{"compound": "MgCu2GeTe4", "space_group": "I-42m, No. 121", "method": "PET-OMAD-S (machine-learned potential)", "second-order elastic constant C44 [GPa]": 23.03, "highest phonon frequency at q = 0 for the cell used in the calculation [cm⁻¹]": 255.5, "Hill-averaged Poisson ratio": 0.339, "polycrystalline P-wave velocity [km/s]": 3.644, "S-wave velocity of the polycrystalline material [km/s]": 1.797, "Debye temperature derived from elastic moduli [K]": 197.8}
{"compound": "CoCuAl2", "space_group": "Fm-3m, No. 225", "method": "GGA-PBEsol", "second-order elastic constant C44 [GPa]": 120.3, "Drude plasma energy ħω_p averaged over directions [eV]": 6.248, "product of resistivity and electron mean free path, averaged over directions [10⁻¹⁶ Ω m²]": 7.803, "Hill-averaged Poisson ratio": 0.310, "polycrystalline P-wave velocity [km/s]": 6.471, "S-wave velocity of the polycrystalline material [km/s]": 3.393}
{"compound": "Zr2S", "space_group": "P63/mmc, No. 194", "method": "PET-OMAD-S (machine-learned potential)", "second-order elastic constant C44 [GPa]": 56.02, "Hill-averaged Poisson ratio": 0.311, "polycrystalline P-wave velocity [km/s]": 5.389, "S-wave velocity of the polycrystalline material [km/s]": 2.823, "Debye temperature derived from elastic moduli [K]": 348.1}
{"compound": "ScAl3B8", "space_group": "P6/mmm, No. 191", "method": "PET-OMAD-S (machine-learned potential)", "second-order elastic constant C44 [GPa]": 49.80, "highest phonon frequency at q = 0 for the cell used in the calculation [cm⁻¹]": 943.2, "energy of mixing ΔE_mix (reference states: ScB2 and AlB2, both in space group P6/mmm) [meV/atom]": -21.19, "Hill-averaged Poisson ratio": 0.227, "polycrystalline P-wave velocity [km/s]": 10.09, "S-wave velocity of the polycrystalline material [km/s]": 5.996}
{"compound": "CaCrMnP2", "space_group": "I-4m2, No. 119", "method": "PET-OMat-S (machine-learned potential)", "second-order elastic constant C44 [GPa]": 71.00, "Hill-averaged Poisson ratio": 0.139, "polycrystalline P-wave velocity [km/s]": 5.312, "S-wave velocity of the polycrystalline material [km/s]": 3.441, "Debye temperature derived from elastic moduli [K]": 447.8}
{"compound": "Zn7S6Se", "space_group": "R3m, No. 160", "method": "Stillinger-Weber (force field)", "second-order elastic constant C44 [GPa]": 23.92, "Hill-averaged Poisson ratio": 0.359, "polycrystalline P-wave velocity [km/s]": 5.202, "S-wave velocity of the polycrystalline material [km/s]": 2.443, "Debye temperature derived from elastic moduli [K]": 300.4}
{"compound": "SnZrCl6", "space_group": "R-3", "method": "PET-MAD-S 1.6 (machine-learned potential)", "second-order elastic constant C44 [GPa]": 17.28, "Hill-averaged Poisson ratio": 0.241, "polycrystalline P-wave velocity [km/s]": 3.265, "S-wave velocity of the polycrystalline material [km/s]": 1.908, "Debye temperature derived from elastic moduli [K]": 207.4}
{"compound": "LuAuSTe", "space_group": "R-3m, No. 166", "method": "rVV10", "second-order elastic constant C44 [GPa]": 4.18, "Hill-averaged Poisson ratio": 0.426}
{"compound": "CaAl2SiSn", "space_group": "P3m1, No. 156", "method": "PET-OMAD-S (machine-learned potential)", "second-order elastic constant C44 [GPa]": 15.71, "Hill-averaged Poisson ratio": 0.335, "polycrystalline P-wave velocity [km/s]": 4.678, "S-wave velocity of the polycrystalline material [km/s]": 2.329, "Debye temperature derived from elastic moduli [K]": 273.5}
{"compound": "ZrTa5Pt2", "space_group": "P-4m2, No. 115", "method": "EAM (force field)", "second-order elastic constant C44 [GPa]": 33.58, "Hill-averaged Poisson ratio": 0.366, "polycrystalline P-wave velocity [km/s]": 3.956, "S-wave velocity of the polycrystalline material [km/s]": 1.819, "Debye temperature derived from elastic moduli [K]": 230.2}
{"compound": "ZrTi2N3", "space_group": "P4/mmm, No. 123", "method": "PET-OMat-S (machine-learned potential)", "second-order elastic constant C44 [GPa]": 118.1, "Hill-averaged Poisson ratio": 0.266, "polycrystalline P-wave velocity [km/s]": 8.626, "S-wave velocity of the polycrystalline material [km/s]": 4.869, "Debye temperature derived from elastic moduli [K]": 734.0}
{"compound": "GeNi3Si2", "space_group": "P4mm", "method": "MACE-MPA-0 (machine-learned potential)", "second-order elastic constant C44 [GPa]": 7.77, "Hill-averaged Poisson ratio": 0.419}
{"compound": "CdZn3Se2Te2", "space_group": "P3m1, No. 156", "method": "PET-MAD-S 1.6 (machine-learned potential)", "second-order elastic constant C44 [GPa]": 17.30, "Hill-averaged Poisson ratio": 0.308, "polycrystalline P-wave velocity [km/s]": 3.720, "S-wave velocity of the polycrystalline material [km/s]": 1.958, "Debye temperature derived from elastic moduli [K]": 217.0}
{"compound": "MgCd2S2Te", "space_group": "P3m1, No. 156", "method": "LDA", "second-order elastic constant C44 [GPa]": 12.98, "Hill-averaged Poisson ratio": 0.370, "polycrystalline P-wave velocity [km/s]": 4.029, "S-wave velocity of the polycrystalline material [km/s]": 1.827, "Debye temperature derived from elastic moduli [K]": 207.1}
{"compound": "Ba2MgS2I2", "space_group": "I4/mmm, No. 139", "method": "SevenNet-0 (machine-learned potential)", "second-order elastic constant C44 [GPa]": 9.67, "Hill-averaged Poisson ratio": 0.304, "polycrystalline P-wave velocity [km/s]": 3.201, "S-wave velocity of the polycrystalline material [km/s]": 1.698, "Debye temperature derived from elastic moduli [K]": 175.7}
{"compound": "Ba3Sc2S6", "space_group": "I4/mmm", "method": "PET-OMat-S (machine-learned potential)", "second-order elastic constant C44 [GPa]": 16.67, "Hill-averaged Poisson ratio": 0.299, "polycrystalline P-wave velocity [km/s]": 4.563, "S-wave velocity of the polycrystalline material [km/s]": 2.441, "Debye temperature derived from elastic moduli [K]": 266.8}